Simulation summary

Task: estimate the r2SCAN meta-GGA result for copper diffusion via vacancies in hexagonal WC (tungsten monocarbide) (space group P-6m2, no. 187) (on the W sublattice, in a pair with one W vacancy) (remark: not checked against measurements).
Answer: solute–vacancy binding enthalpy at 0 K (positive when the pair is bound) 0.63 eV

Q: What does optB86b-vdW on r2SCAN geometries give for lithium diffusion via vacancies in hexagonal TaSi₂ (tantalum disilicide) (space group P6₂22, no. 180) (on the Si sublattice, in a pair with one Si vacancy) (remark: not checked against measurements; a lower, disordered structure isn't counted)?
A: The solute–vacancy binding enthalpy at 0 K (positive when the pair is bound) is -0.13 eV.

Task: estimate the RPBE on r2SCAN geometries result for sodium diffusion via vacancies in cubic NiAl (nickel monoaluminide) (space group Pm-3m, no. 221) (on the Al sublattice, in a pair with one Al vacancy) (remark: not checked against measurements).
Answer: solute–vacancy binding enthalpy at 0 K (positive when the pair is bound) 0.25 eV

Task: estimate the RPBE on r2SCAN geometries result for Zn migration by the vacancy mechanism in TiC (space group Fm-3m) (on C's site, paired with a vacancy of C) (remark: not checked against measurements).
Answer: solute–vacancy binding enthalpy at 0 K (positive when the pair is bound) 0.10 eV